Calculated properties

When Nb₃P (I-4) is calculated with r²SCAN, harmonic, the lowest optical phonon at Γ (negative if imaginary) by r2SCAN is 95 cm⁻¹, the highest phonon at Γ without the LO shift by r2SCAN is 383 cm⁻¹, the lowest phonon among the waves that double the cell (negative if imaginary) by r2SCAN is 56 cm⁻¹, the most imaginary phonon (negative, or 0 if there is none) by r2SCAN is 0 cm⁻¹, the top of the phonon spectrum by r2SCAN is 384 cm⁻¹ and the mean phonon frequency by r2SCAN is 209 cm⁻¹.
When Er4BSe3 (Cmmm) is calculated with r2SCAN meta-GGA, the density is 8.60 g/cm³, the energy above competing phases is 11 meV/atom and the states at Fermi level is 0.23 per eV per atom.
When AlZn₂AgO₄ (I-42m) is calculated with a model fitted to full electron-phonon transport (PBEsol, on bands fitted to HSE06's), the best power factor with electrons, as a mean over directions, by a model fitted to full matrix elements is 3.3 μW/(cm K²).
When BeSiAsP (I2₁2₁2₁) is calculated with HSE06 hybrid DFT, the computed least direct gap is 1.72 eV.
We ran r2SCAN meta-GGA on LuYO3 (P63/mmc) and found that its energy of formation is -3.79 eV per atom.
We ran r2SCAN meta-GGA on Al₂BeTe₄ (I-4) and found that its bulk modulus is 39 GPa.
We ran perturbation theory (r²SCAN) on Ag₂GeS₃ (Cmc2₁) and found that its electronic permittivity, as AMSET was given it is 7.2.
We ran strained cells' stresses (r²SCAN) on CuCdGaS3 (Cm) and found that its longitudinal modulus, as AMSET was given it is 111 GPa.